Simulation summary

At the SevenNet-0 (machine-learned potential) level, rhombohedral AlGaN2 (R-3m) shows a lowest optical phonon at the zone centre (negative if imaginary) of 194.3 cm⁻¹.

According to rSCAN, trigonal AgNiIn2 (P3m1) (remark: doubtful: the k-mesh, or the interpolation on it, may be too coarse) has a density of states within about 0.2 eV of the Fermi level of 0.491 states/eV per atom and a mean Fermi velocity of 6.038 10⁵ m/s.

At the PBEsol level, rhombohedral K3TeO3F3 (R3) (under biaxial strain of +3% in the (0001) plane, other dimensions fixed) shows a calculated smallest direct gap of 2.550 eV.

According to r²SCAN, tetragonal PtRu8 (I4/mmm) has a volume of 13.8 Å³ per atom.